Simulation summary

When the (001) surface plane of tetragonal ZnAs2 in P43212, tetragonal (9.7 Å film) is calculated with HSEsol, the ionization potential is 5.15 eV.
We ran HISS+SOC on a two-dimensional structure of trigonal Li2PdI6 in P-31m, trigonal (1 layer) and found that its ionization potential is 6.47 eV.
When a two-dimensional structure of monoclinic AsSeCl in C2/m, monoclinic (1 layer) is calculated with DFT (LDA), the ionization potential is 6.22 eV.
We ran DFT-r2SCAN on the (110) surface of K3BiO4 in P-1 (7.6 Å film) and found that its ionization potential is 4.50 eV.